Computed values

Ti4N3 (C2/m, no. 12) | anisotropic Eliashberg theory in r2SCAN | anisotropic Eliashberg T_c (r2SCAN) 0.9 K
Sr3PbSeS3 (P4/mmm, no. 123) | G0W0@r2SCAN | G₀W₀ valence-band complexity factor 0.9 | m_h* (G0W0, lightest direction) 0.11 m₀ | maximum directional hole effective mass (G₀W₀) 0.21 m₀ | assured p-type complexity factor calculated with G0W0 0.9 | assured hole density-of-states effective mass (G0W0) 0.16 m₀
Fe2Cu (I4/mmm, no. 139) | r²SCAN | largest local moment 2.93 μB | saturation magnetization 1.85 T | absolute spin polarisation at the Fermi level 74 % | energy of the lowest non-ferromagnetic order relative to the ferromagnetic state 12.7 meV per magnetic atom
ZnAl2Te4(110) (I-4, no. 82) | r²SCAN (remark: may be polar) | γ_surf 0.49 J/m^2